DFT results

YNi2B2C (I4/mmm) / WC / V/N 10.6 Å³ per atom